Calculated properties

Task: estimate the r2SCAN meta-GGA result for NaMoSbO5 (P21/c).
Answer: energy spacing of the two uppermost valence bands 0.00 eV

Q: What does r²SCAN+rVV10 give for TlRe3S4Cl2 (P-1)?
A: The energy spacing of the two uppermost valence bands is 0.00 eV.